According to PET-MAD-S 1.6 (machine-learned potential), rhombohedral Y₃In₃ZrTe₈ (R-3m, #166) has a bulk modulus B0 of 29 GPa.

According to MACE-MPA-0 (machine-learned potential), Nb8Sn (I4/mmm) has a bulk modulus B0 of 168 GPa.